Na2CeBiS4 (P2/m) by DFT (r2SCAN) → closest Bi–S contact distance 2.83 angstrom, closest Ce–S contact distance 2.86 angstrom, closest Na–S contact distance 2.94 angstrom
CaCrP2O7 (P-1) by r2SCAN+U → closest P–O contact distance 1.50 angstrom, closest Cr–O contact distance 2.03 angstrom, closest Ca–O contact distance 2.30 angstrom